[PBEsol+D3(BJ)] Ge3Cl8 in F-43c (remark: doubtful): orientationally averaged effective hole mass (harmonic average) = 4.994 m_0
[rVV10] NbRh3 in P6_3/mmc: formation energy = -0.5 eV per atom
[TASK] TiMo2TaS8 in P-6m2, +0.8% uniaxial strain along [1-100]: D(E) averaged from about 0.4 eV below to about 0.4 eV above E_F = 0.279 states/eV per atom
[HSE06+D3(BJ)] C30H36Br2N2O4 in P-1, at 1 GPa (remark: doubtful): orientationally averaged effective hole mass (harmonic average) = 2.204 m_0
[DFT-PBEsol] YNiCu in Pmma: D(E) averaged from about 0.2 eV below to about 0.2 eV above E_F = 0.654 states/eV per atom
[DFT-HSE06] Rb2SBr4 in I4/mmm, +4.5% shear strain between [100] and [001]: calculated energy band gap = 3.1 eV
[LAK] Cd2Sc3AlO8 in R-3m (remark: doubtful: it includes the strain energy of another functional's geometry): formation energy = -3.1 eV per atom
[DFT-r2SCAN] HgCdSeTe in P-4m2, Pmm2 order with 33% unlike pairs: cell length a = 4.522 angstrom, lattice parameter c = 12.61 angstrom, mass density = 6.689 g/cm^3, mean nearest-neighbor separation = 2.738 angstrom
[PET-OMat-S (machine-learned potential)] V7Ru in I4/mmm, -3% uniaxial strain along [001]: volume per atom = 13 A^3/atom
[MACE-MPA-0 (machine-learned potential)] Ta3WTi2C6 in P-3m1: bulk modulus = 334 GPa
[DFT-PBEsol] SrNiPb3 in I4mm: D(E) averaged from about 0.2 eV below to about 0.2 eV above E_F = 0.403 states/eV per atom
[DFT-r2SCAN] åkermanite (Ca2MgSi2O7): cell length a = 7.828 angstrom, lattice parameter c = 4.989 angstrom, mass density = 2.961 g/cm^3, mean nearest-neighbor separation = 1.775 angstrom; vs experiment: a = 7.843, c = 5.01 Å (akermanite (melilite type)), density 2.94 g/cm³ (akermanite, mineral specific gravity)